{"compound": "Ni3Zn3Ga", "space_group": "R-3m", "method": "DFT (PBEsol)", "formation energy [eV per atom]": -0.26}
{"compound": "Sc3NiAl5", "space_group": "P-62m", "method": "SevenNet-0 (machine-learned potential)", "formation energy [eV per atom]": -0.57}
{"compound": "IrRu2Ti3", "space_group": "P4/mmm", "method": "N12", "formation energy [eV per atom]": -0.74}
{"compound": "Al2CuNaO4", "space_group": "R-3m", "system": "1:1 superlattice", "method": "DFT (r2SCAN)", "formation energy [eV per atom]": -2.45}
{"compound": "BaFSe2Y", "space_group": "P4/mmm", "method": "PET-MAD-S 1.6+D3(BJ) (machine-learned potential)", "formation energy [eV per atom]": -2.92}
{"compound": "AsBMg3O3", "space_group": "P63/mmc", "method": "SevenNet-l3i5 (machine-learned potential)", "formation energy [eV per atom]": -1.84}
{"compound": "BaCa3Pb8", "space_group": "R32", "method": "DFT (LDA)", "formation energy [eV per atom]": -0.23}
{"compound": "CdMgPbSnTe4", "space_group": "P2/m", "method": "BLYP", "remark": "doubtful: it includes the strain energy of another functional's geometry", "formation energy [eV per atom]": -0.41}
{"compound": "La2SbO2", "space_group": "I4/mmm", "method": "hybrid DFT (HSE06)", "formation energy [eV per atom]": -2.83}
{"compound": "CdScSe2", "space_group": "P4/mmm", "method": "hybrid DFT (HSE06)", "remark": "doubtful: it includes the strain energy of another functional's geometry", "formation energy [eV per atom]": -1.13}
{"compound": "BaO4Sr3", "space_group": "Cmmm", "method": "DFT (r2SCAN)", "formation energy [eV per atom]": -2.94}
{"compound": "P8S3Se", "space_group": "P1", "method": "rVV10", "formation energy [eV per atom]": -0.06}